Computed values

formula  symmetry  system  functional  result
(110) ordered InTe0.5Se0.5 surface  P4/mmm  15.3 Å film  AM05  work function φ 4.2 eV
Ti2TaNbAl12  Pmmm  neutral Al vacancy (site 1 of 6), 32-atom cell, from the pure elements  r²SCAN  defect formation energy 2.6 eV